Calculated properties

gaseous NbF5(PMe3), name: pentafluoro(trimethylphosphine)niobium by ωB97M-V//ωB97X-D3(BJ) => negative of the cation's reorganisation energy from the neutral geometry (cation fragments into a loose complex) -1.49 eV, negative-ion energy change on relaxing from the neutral's geometry -0.76 eV